First-principles data

Sc2Co3Si5 (scandium cobalt silicide) (#15) by r2SCAN meta-GGA (remark: the magnetic order is undecided) => maximum local magnetic moment 0.49 μ_B, J_s 0.00 T, magnitude of the spin polarization at the Fermi level 0.00 %, energy change from FM to the most stable non-FM ordering -3 meV per magnetic atom
BaCu2O4 (barium copper oxide) (#65) by r2SCAN meta-GGA => modulus of rigidity 29 GPa, Young's modulus E 76 GPa
Ni8Pt8B (nickel platinum boride) (#139) by r2SCAN meta-GGA => maximum local magnetic moment 1.00 μ_B, J_s 0.49 T, magnitude of the spin polarization at the Fermi level 65 %, energy change from FM to the most stable non-FM ordering 32 meV per magnetic atom
η2-CuAl (C2/m) by r2SCAN meta-GGA (remark: −1.52 eV and −1.93 eV on other faces) => r²SCAN adsorption energy of Cl -1.64 eV
Mn2FeN3 (manganese iron nitride) (#15), (001) facet by r2SCAN meta-GGA => surface energy σ 1.26 J m-2
boron oxide (B2O3) (#206), (100) facet by r2SCAN meta-GGA => surface energy σ 0.22 J m-2; vs measured: B2O3 (phase not stated): mean surface energy = 0.096 J/m² (solid)
Ti3Ni12Al intermetallic (#229) by r2SCAN meta-GGA => K_0 211 GPa
K3SrCaY3Mn4O16 (#2) by r2SCAN meta-GGA => K_0 118 GPa
BaCuAs (barium copper arsenide) (#194) by r2SCAN+rVV10 => weighted surface energy of the Wulff shape 0.84 J m-2, largest {hkl} Wulff area fraction 42 %, flatness of the equilibrium crystal shape 1, equilibrium crystal shape (ECS) elongation 1.04, sphericity of the Wulff shape 0.95, ΔE_f (5 nm particle) -0.750 eV per atom
BiMgTaO6 (bismuth magnesium tantalum oxide) (#102) by r2SCAN+rVV10 => volume 12.0 A^3/atom
ordered Hf0.5Ti0.5Tl (#139) by r2SCAN meta-GGA => magnetization M 0.00 μB/atom
CsPrO2 (cesium praseodymium oxide) (#194) by HSE06 hybrid DFT (remark: 4f levels left out) => theoretical E_g (direct) 4.29 eV, theoretical band gap including spin-orbit coupling 4.20 eV